Simulation summary

1. Pt5Se8Te2 (P3m1): optB88-vdW density of states within about 0.4 eV of the Fermi level 0.342 states/eV per atom
2. MoV₃ (Cmcm), (110) slab, slab thickness = 4.9 Å: PBEsol surface energy 3.08 J/m2
3. Ti2Mo2SeTe7 (P3m1): HSE06 density of states within about 0.4 eV of the Fermi level 0.134 states/eV per atom
4. O₄ScTa (Pmn2₁), (100) slab, slab thickness = 5.9 Å: r²SCAN+rVV10 ionization energy 7.21 eV